Q: What does ωB97M-V//ωB97X-D3(BJ) give for gaseous Nb(O)H2 (name: dihydridooxoniobium)?
A: The Nb 4d share of the extra electron's orbital in the relaxed anion is 76 %, the Nb 5s share of the extra electron's orbital in the relaxed anion is 21 % and the root-mean-square radius of the extra electron's orbital in the relaxed anion is 1.6 Å.